First-principles data

Q: What does r²SCAN give for Ca2RhAgN (P4/mmm)?
A: The dNN(Rh–N) is 1.90 Å, the dNN(Ca–N) is 2.51 Å and the dNN(Ca–Ag) is 3.15 Å.

Q: What does r²SCAN give for triclinic Sr2Pt7O18 (strontium platinum oxide) (P-1)?
A: The dNN(Pt–O) is 1.94 Å and the dNN(Sr–O) is 2.63 Å.